DFT results

formula, symmetry, case, theory, remark, result
wurtzite AlAs, P63mc, "+1.5% uniaxial strain along [1-100], other dimensions held", GFN1-xTB (tight binding), -, energy relative to the unstrained structure 1.600 meV atom⁻¹; uniaxial stress (tension positive) 1.562 GPa
Cs2MnS2, Ibam, uniaxially strained by -2% along [001], PET-OMat-S+D3(BJ) (machine-learned potential), -, energy relative to the unstrained structure 1.825 meV atom⁻¹; uniaxial stress (tension positive) -0.924 GPa
R8 Si, R-3, "+1% uniaxial strain along [0001], other dimensions held", PBE, -, energy relative to the unstrained structure 0.746 meV atom⁻¹; uniaxial stress (tension positive) 1.320 GPa
WGeSi, I4mm, ε_biax = +1.5% in the (001) plane, PET-OMAD-S (machine-learned potential), -, energy relative to the unstrained structure 8.448 meV atom⁻¹; mean in-plane stress (negative in compression) 6.219 GPa
wurtzite GaP, P63mc, +1.5% biaxial strain in the (11-20) plane, PBEsol, -, energy relative to the unstrained structure 4.858 meV atom⁻¹; mean in-plane stress (negative in compression) 2.700 GPa
HfTa2NbO8, Imm2, -1% uniaxial strain along [010], MACE-MPA-0 (machine-learned potential), -, energy relative to the unstrained structure 1.127 meV atom⁻¹; uniaxial stress (tension positive) -2.900 GPa
Ga3AlO6, Cm, "+1.6% biaxial strain parallel to (001), zero out-of-plane strain", PBEsol, -, energy relative to the unstrained structure 6.165 meV atom⁻¹; mean in-plane stress (negative in compression) 6.238 GPa
Ta2O5, Pmmn, +1.5% biaxial strain in the (100) plane, SevenNet-0+D3(BJ) (machine-learned potential), doubtful, energy relative to the unstrained structure 6.345 meV atom⁻¹; mean in-plane stress (negative in compression) 4.497 GPa
double perovskite Ca2TiSiO6, -, ε_biax = +1.5% in the (001) plane, r2SCAN+D3(BJ), -, energy relative to the unstrained structure 5.887 meV atom⁻¹; mean in-plane stress (negative in compression) 6.068 GPa
GeSi2, P3m1, uniaxially strained by -2% along [0001], PBE, -, energy relative to the unstrained structure 4.474 meV atom⁻¹; uniaxial stress (tension positive) -3.303 GPa
Sn2PbSi5, Cmm2, +2% biaxial strain in the (001) plane, GFN1-xTB (tight binding), -, energy relative to the unstrained structure 6.039 meV atom⁻¹; mean in-plane stress (negative in compression) 1.883 GPa
TiV4Si3, I4/mcm, -1.2% biaxial strain in the (001) plane, LDA, -, energy relative to the unstrained structure 5.473 meV atom⁻¹; mean in-plane stress (negative in compression) -5.594 GPa
TiNb2TaC4, P2/m, ε_biax = +2.4% in the (100) plane, PET-OMat-S (machine-learned potential), -, energy relative to the unstrained structure 19.82 meV atom⁻¹; mean in-plane stress (negative in compression) 11.81 GPa
PdCo2Ni, P21/m, "+2% biaxial strain in the (100) plane, other dimensions held", EAM (force field), -, energy relative to the unstrained structure 10.64 meV atom⁻¹; mean in-plane stress (negative in compression) 6.710 GPa
Ba2RuNbO6, P4/mmm, uniaxially strained by +2% along [110], CHGNet 0.3.0 (machine-learned potential), -, energy relative to the unstrained structure 2.150 meV atom⁻¹; uniaxial stress (tension positive) 2.330 GPa
MoGeSi, I4mm, ε_biax = -3% in the (001) plane, PET-OMAD-S (machine-learned potential), -, energy relative to the unstrained structure 34.48 meV atom⁻¹; mean in-plane stress (negative in compression) -13.78 GPa